First-principles data

a single Cu adatom at a B step (with a triangular microfacet) of Cu(111)
functional: r2SCAN+rVV10
remark: this method missed its lab check on barriers
activation energy for adatom hopping on the upper terrace: 0.055 eV
energy barrier for hops parallel to the step, at its lower edge: 0.347 eV
downhill hopping barrier across the step, from the upper edge: 0.550 eV
Ehrlich–Schwoebel barrier for hopping (step-descent saddle energy minus terrace saddle energy): 0.499 eV
activation energy for step descent via the exchange mechanism, starting at the upper edge: 0.215 eV
Ehrlich–Schwöbel barrier via atomic exchange (saddle-point energy at the step minus that on the terrace): 0.165 eV